Calculated properties

According to LDA, the (1 2 -2) monoclinic Cs1 Hf2 Se1 Te3 surface (P2_1/m) has a surface energy per unit area of 0.35 J m⁻².
At the r²SCAN level, the (111) surface of V3Ni10Si (C2/m) shows a surface energy per unit area of 2.33 J m⁻².
At the r2SCAN+rVV10 level, the (2 2 -1) monoclinic Ba3 Bi7 Pt2 surface (P2/m) shows a surface energy per unit area of 0.56 J m⁻².
At the r2SCAN+rVV10 level, the (11-20) hexagonal Ac1 I3 surface (P-6) shows a surface energy per unit area of 0.12 J m⁻².
At the PBEsol level, the (4 1 1) cubic Ge3 Pa4 surface (I-43d) shows a surface energy per unit area of 1.57 J m⁻².
According to r²SCAN, the (1 1 0) orthorhombic Ga1 Re1 Si1 surface (Fdd2) has a surface energy per unit area of 1.98 J m⁻².
At the r²SCAN level, the (10-12) hexagonal As1 Ir1 Li1 P1 surface (P6_3mc) shows a surface energy per unit area of 0.99 J m⁻².
According to r²SCAN, the (1 0 6) tetragonal Al4 As6 Mg1 Si1 surface (I-42d) has a surface energy per unit area of 0.83 J m⁻².